(511) ZrGa2 surface in Cmmm, no. 65 by r2SCAN => work function 4.0 eV
Hf2Ni7 in C2/m, (021) surface, no spin by r2SCAN => work function 4.3 eV